DFT results

Q: What does detailed balance with unit sticking on r2SCAN+rVV10//rev-vdW-DF2 give for Al(acac)Cl2 adsorbed on Al/Cu-terminated η2-CuAl(001) (axes b < c < a) (acac: acetylacetonate) (remark: the same calculation in rev-vdW-DF2 missed its lab check on binding energies)?
A: The log10 of the desorption rate constant in s⁻¹ (200 °C) is -6.6, the log10 of the desorption rate constant in s⁻¹ (300 °C) is -2.0 and the log10 of the desorption rate constant in s⁻¹ (400 °C) is 1.1.

Task: estimate the detailed balance with unit sticking on optB88-vdW//rev-vdW-DF2 result for Al(CH3)Cl2 adsorbed on the Rh(100) surface (remark: the same calculation in rev-vdW-DF2 missed its lab check on binding energies; some starts fell apart, so it may be short-lived).
Answer: log10 of the desorption rate constant in s⁻¹ (200 °C) -6.9, log10 of the desorption rate constant in s⁻¹ (300 °C) -2.8 and log10 of the desorption rate constant in s⁻¹ (400 °C) 0.1

Q: What does detailed balance with unit sticking on RPBE//rev-vdW-DF2 give for surface-bound SiBrI3 on silicon-terminated Mo5Si3(110) (remark: the same calculation in rev-vdW-DF2 missed its lab check on binding energies)?
A: The log10 of the desorption rate constant in s⁻¹ (200 °C) is 11.3, the log10 of the desorption rate constant in s⁻¹ (300 °C) is 12.4 and the log10 of the desorption rate constant in s⁻¹ (400 °C) is 13.1.

Task: estimate the detailed balance with unit sticking on rev-vdW-DF2 result for TiF3 adsorbed on Si/Ti-terminated C54-TiSi2(131) (axes a < b < c) (remark: this method missed its lab check on binding energies).
Answer: log10 of the desorption rate constant in s⁻¹ (200 °C) -23.2, log10 of the desorption rate constant in s⁻¹ (300 °C) -16.1 and log10 of the desorption rate constant in s⁻¹ (400 °C) -11.1

Q: What does detailed balance with unit sticking on rev-vdW-DF2 give for Si2Cl6 adsorbed on Mo/Si-terminated tetragonal MoSi2(110) (remark: this method missed its lab check on binding energies)?
A: The log10 of the desorption rate constant in s⁻¹ (200 °C) is -4.3, the log10 of the desorption rate constant in s⁻¹ (300 °C) is -0.5 and the log10 of the desorption rate constant in s⁻¹ (400 °C) is 2.0.

Q: What does detailed balance with unit sticking on RPBE//rev-vdW-DF2 give for SiF2I2 adsorbed on the Si/Ti-terminated Ti5Si3(0001) surface (remark: the same calculation in rev-vdW-DF2 missed its lab check on binding energies; the program warned about an electronic state; an adsorbate has partly split)?
A: The log10 of the desorption rate constant in s⁻¹ (200 °C) is 4.6, the log10 of the desorption rate constant in s⁻¹ (300 °C) is 6.7 and the log10 of the desorption rate constant in s⁻¹ (400 °C) is 8.2.

Task: estimate the detailed balance with unit sticking on RPBE//rev-vdW-DF2 result for CH3CH(CH3)NCHCHNC(CH2)CH3 on (010)-oriented NiSi with a mixed Ni/Si terminating layer (crystal axes chosen so that b < a < c) (remark: the same calculation in rev-vdW-DF2 missed its lab check on binding energies; may include a sideways shift of the top layer, which this method favours).
Answer: log10 of the desorption rate constant in s⁻¹ (200 °C) -0.2, log10 of the desorption rate constant in s⁻¹ (300 °C) 3.5 and log10 of the desorption rate constant in s⁻¹ (400 °C) 6.1

Q: What does detailed balance with unit sticking on rev-vdW-DF2 give for surface-bound Al(CH3)Cl2 on aluminum-terminated Ni2Al3(10-11) (remark: this method missed its lab check on binding energies)?
A: The log10 of the desorption rate constant in s⁻¹ (200 °C) is -7.4, the log10 of the desorption rate constant in s⁻¹ (300 °C) is -3.2 and the log10 of the desorption rate constant in s⁻¹ (400 °C) is -0.2.